Computed values

GGA-PBEsol predicts that the (1 0 0) facet of tetragonal tin monophosphide (9.5 Å slab) has a surface energy of 0.80 J/m².
WC gives As1 In4 Sb3 [Amm2] a volume per atom of 33.5 Å^3/atom.
GGA-PBEsol predicts that the (0 1 0) facet of cotunnite-type calcium difluoride (7.1 Å slab) has a surface energy of 0.57 J/m². In experiments on CaF2 (fluorite, Fm-3m), the surface energy is 0.45 J/m² (controlled cleavage).
GGA-PBE gives a (110)-oriented slab of Fe1 V1 (film thickness ~10 Å) (remark: doubtful) an a of 2.879 Å, a unit-cell parameter b of 4.071 Å, an average distance from each atom to its closest neighbor of 2.434 Å and a separation of the outermost nuclei along the surface normal of 8.287 Å.
GGA-PBE gives the (110) surface of TiTaRuCo [P4mm] (8.7 Å film) a DOS within ~0.2 eV of E$_F$ of 0.842 states/eV per atom, a spin polarization near the Fermi level of 22.67 % and a maximum site-projected spin moment of 1.160 μB.
GGA-PBE predicts that C2 Nb1 Ta1 [C2/m] has a volume per atom of 11.2 Å^3/atom.
GGA-PBE predicts that the (11$\bar{2}$0) facet of Co1 Ir1 [R$\bar{3}$m] (5.3 Å slab) (remark: not the ground state) has an average distance from each atom to its closest neighbor of 2.483 Å, a z$_{max}$ − z$_{min}$ of the slab's atomic positions of 3.674 Å and a shortest interatomic distance d$_{min}$ of 2.454 Å.
optB88-vdW predicts that Si substituting for Sb (next to 3 Al and 1 Ga) in Ga2AlAsSb2 [P3m1] (1 in 8) (remark: doubtful: it includes the strain energy of another functional's geometry) has a substitutional energy of 0.81 eV.
GGA-PBEsol gives Sc3AlInN5 [Imm2] a ΔE$_f$ of -1.42 eV atom⁻¹.
r2SCAN meta-GGA predicts that a (110) film of GaAs (about 10 Å thick) has an ionization potential (IP) of 5.20 eV.
DFT-LDA gives Al1 As3 Ga3 P1 [P1] a calculated largest E$_g$ near the Fermi energy of 0.500 eV and a calculated energy of the lowest unoccupied state relative to the highest occupied state of 0.500 eV.
revTPSS gives aurous bromide (AuBr) [P4$_2$/ncm] a conduction-band effective mass of 0.74 mₑ.
r2SCAN meta-GGA gives the (11-20) surface of delta-WN [P-6m2] (14.3 Å film) a DOS within ~0.2 eV of E$_F$ of 0.470 states/eV per atom.
GGA-PBE predicts that Al2 Li2 S1 Se3 [Pm] has a volume per atom of 23.0 Å^3/atom.
GGA-PBE gives Al3 As4 In2 Sb1 [R3m] an elastic tensor component C$_{33}$ of 110.1 GPa and an elastic tensor component C$_{44}$ of 26.69 GPa.
MACE-MPA-0 (machine-learned potential) gives Cd2 Hg1 S1 Se3 Zn1 [Pm] a bulk modulus of 45 GPa.